Simulation summary

The reaction WF4* → WF3* + F* (further dissociation; following WF6 → WF5* + F* and then WF5* → WF4* + F*; the grafted W is bonded to five Co of the surface) on bare Co(0001) (0.84 nm² cell) was studied in r2SCAN+rVV10, where its zero-point correction to the activation barrier equals -0.05 eV and its zero-point correction to the reaction energy equals -0.04 eV.